Simulation summary

Hf4Ir2Pd2Sn2SbAs (space group Pm)
functional: DFT (r2SCAN)
shear modulus μ: 55 GPa
E-modulus: 147 GPa

H-type lanthanum disilicate
functional: DFT (r2SCAN)
shear modulus μ: 46 GPa
E-modulus: 117 GPa